First-principles data

Within HSE06 on r²SCAN geometries, the coherent (111) twin boundary in gallium antimonide (GaSb) [F-43m, cubic] (ortho-twin) (remark: not checked against measurements) is found to have a fault energy of 20.4 mJ/m².